First-principles data

Within rev-vdW-DF2, the band of the antisymmetric N-C stretch of CH3 bonded to N (mixed with the skeletal bend at Si bonded to C, two N and O; the higher in wavenumber of 2 such; one mode per cell) at the reacting site after the step O-H* + SiMe2(NMe2)2 → O-SiMe(NMe2)2* + CH4 on α-cristobalite SiO2(101) with 4.9 single silanols per nm² (1.6 nm² cell) (remark: the product may have lower forms) is found to have an average bond length for the stretching mode of 1.453 Å.
Within DFT-PBEsol, the band of the Si-H stretch of SiH bonded to three Si (2 modes per cell) at the reacting site before the step SiH2Cl2(g) → SiH2Cl* + Cl* (at two bonded surface atoms (bare Ge and bare Ge)) on otherwise H-covered Si(110) (1.3 nm² cell) is found to have an average bond length for the stretching mode of 1.510 Å.
The band of the N-Si stretch of SiH3 bonded to N (mixed with the Si-N stretch of NH bonded to two Si; one mode per cell) at the reacting site after the step N-H* + SiH3(NiPr2) → N-SiH3* + HNiPr2 on β-Si3N4(0001) with 6.0 NH2/nm² and 6.0 NH/nm² (1.5 nm² cell) was studied in DFT-PBEsol (remark: the product may have lower forms), where its average bond length for the stretching mode equals 1.716 Å.